DFT results

Compound & Space group & System & Functional & Result \\
\hline
rhombohedral PtNi₂Si₃ & R3m, #160 & neutral vacancy on the Pt sublattice (VPt), 24-site supercell & HSE06 & density of states N(E) averaged over approximately EF ± 0.4 eV 0.307 states/eV per atom \\
rhombohedral PdAu & R3̄m, #166 & - & r2SCAN & density of states N(E) averaged over approximately EF ± 0.4 eV 0.704 states/eV per atom \\
ZrIr5P & P4/mmm & Na substituting for Zr, 1 in 4 & PBEsol+SOC & density of states N(E) averaged over approximately EF ± 0.4 eV 0.727 states/eV per atom \\
orthorhombic Ti₃Ir₂PdZnIn₂ & Amm2, #38 & - & HSE06 & density of states N(E) averaged over approximately EF ± 0.4 eV 0.357 states/eV per atom \\
triclinic Si₇C₃Ge₄ & P1, #1 & Ga on the Si site (GaSi) (site 6 of 7), on 1 of 14 sublattice sites & r²SCAN+SOC & density of states N(E) averaged over approximately EF ± 0.4 eV 0.074 states/eV per atom \\
orthorhombic BaLaVO₄ & Cmcm, #63 & - & PBEsol & density of states N(E) averaged over approximately EF ± 0.4 eV 0.349 states/eV per atom; spin polarization near EF 59.38 %; highest spin magnetic moment among all atomic sites 1.310 Bohr magnetons \\
monoclinic PdAuSn₈ & P2/c, #13 & - & r2SCAN & density of states N(E) averaged over approximately EF ± 0.4 eV 0.375 states/eV per atom \\
tetragonal ordered Zr₀.₇₅Ti₀.₂₅N & I4/mmm, #139 & Hf on the Zr site (HfZr) (site 1 of 2), doped with 16.7% hafnium & rev-vdW-DF2 & density of states N(E) averaged over approximately EF ± 0.4 eV 0.385 states/eV per atom \\
tetragonal Rh₅AuIn₄ & P4/mmm, #123 & neutral vacancy on the Au sublattice (VAu), 40-site supercell & PBEsol & density of states N(E) averaged over approximately EF ± 0.4 eV 0.584 states/eV per atom \\
PdCuAl2 & P4/mmm & neutral Pd vacancy, 32-atom cell & TM & density of states N(E) averaged over approximately EF ± 0.4 eV 0.222 states/eV per atom \\
tetragonal ScPd₄As₂ & P4₂/mnm, #136 & P on the As site (PAs), on 1 of 8 sublattice sites & HSE06 & density of states N(E) averaged over approximately EF ± 0.4 eV 0.399 states/eV per atom \\
L12 Pt₃Ag & - & Zr on the Pt site (ZrPt), on 1 of 24 sublattice sites & PBEsol & density of states N(E) averaged over approximately EF ± 0.4 eV 0.798 states/eV per atom \\
monoclinic Sc₅ZrSb₆ & C2/m, #12 & neutral vacancy on the Sc sublattice (VSc) (site 2 of 3), 48-site supercell & r2SCAN & density of states N(E) averaged over approximately EF ± 0.4 eV 0.223 states/eV per atom \\
SrPtPd2As & C2/m & Y substituting for Sr, 1 in 6 & OFR2 & density of states N(E) averaged over approximately EF ± 0.4 eV 0.457 states/eV per atom \\
InTe & Fm-3m & - & MN12-SX & density of states N(E) averaged over approximately EF ± 0.4 eV 0.433 states/eV per atom \\
LaCuAlSi2 & I-4m2 & neutral Al vacancy, 25-atom cell & r²SCAN+SOC & density of states N(E) averaged over approximately EF ± 0.4 eV 0.412 states/eV per atom \\
tetragonal Hf₅Fe₂Au & I4/mcm, #140 & neutral vacancy on the Fe sublattice (VFe), 32-site supercell & LDA & density of states N(E) averaged over approximately EF ± 0.4 eV 0.969 states/eV per atom \\
C15 TiCr₂ & - & - & OFR2 & density of states N(E) averaged over approximately EF ± 0.4 eV 0.641 states/eV per atom \\
tetragonal BaZn₃Ga & I4mm, #107 & neutral Zn self-interstitial (Znᵢ), 25-site supercell & PBEsol & density of states N(E) averaged over approximately EF ± 0.4 eV 0.441 states/eV per atom \\
tetragonal ScZr₉In₂ & P4/mmm, #123 & - & r²SCAN+SOC & density of states N(E) averaged over approximately EF ± 0.4 eV 1.043 states/eV per atom \\
cubic AuCuSi & F4̄3m, #216 & Pt on the Cu site (PtCu), on 1 of 8 sublattice sites & PBEsol & density of states N(E) averaged over approximately EF ± 0.4 eV 0.372 states/eV per atom \\
monoclinic Ca₃Ag₂Zn₇ & C2/m, #12 & neutral vacancy on the Ca sublattice (VCa) (20-fold site), 36-site supercell & HSE12s & density of states N(E) averaged over approximately EF ± 0.4 eV 0.387 states/eV per atom \\
trigonal Mg₃CuAl₃Ge₂ & P31m, #157 & Ni on the Ge site (NiGe), on 1 of 6 sublattice sites & LDA & density of states N(E) averaged over approximately EF ± 0.4 eV 0.281 states/eV per atom \\
monoclinic CaCoGa₄ & P2₁/m, #11 & neutral Ca self-interstitial (Caᵢ), 24-site supercell & HSE06 & density of states N(E) averaged over approximately EF ± 0.4 eV 0.303 states/eV per atom \\
W3Cr2N5 & P-6m2 & Nb substituting for W (site 2 of 2), 1 in 12 & optB86b-vdW & density of states N(E) averaged over approximately EF ± 0.4 eV 0.684 states/eV per atom \\
PtPd2In & P4/mmm & - & TM & density of states N(E) averaged over approximately EF ± 0.4 eV 0.765 states/eV per atom \\
B1 titanium carbide & - & Cr on the Ti site (CrTi), doped with 6.25% chromium & HISS & density of states N(E) averaged over approximately EF ± 0.4 eV 0.196 states/eV per atom \\
orthorhombic IrPtSi₄ & Fddd, #70 & Sb on the Si site (SbSi), on 1 of 16 sublattice sites & BLYP & density of states N(E) averaged over approximately EF ± 0.4 eV 0.210 states/eV per atom \\
PdNi5PtGe4 & P3m1 & Al substituting for Ge (8-fold site), 1 in 12 & SG4 & density of states N(E) averaged over approximately EF ± 0.4 eV 0.555 states/eV per atom \\
orthorhombic Sc₄SbTe₃ & Cmmm, #65 & Bi on the Sb site (BiSb), on 1 of 4 sublattice sites & optB88-vdW & density of states N(E) averaged over approximately EF ± 0.4 eV 0.746 states/eV per atom \\
monoclinic Y₅Ir₃ & Cc, #9 & neutral Ir antisite on the Y site (IrY) (6-fold site), 32-site supercell & HSE06 & density of states N(E) averaged over approximately EF ± 0.4 eV 0.485 states/eV per atom \\
mitrofanovite Pt₃Te₄ & R3̄m, #166 & I on the Te site (ITe) (site 1 of 2), on 1 of 16 sublattice sites & HISS & density of states N(E) averaged over approximately EF ± 0.4 eV 0.259 states/eV per atom \\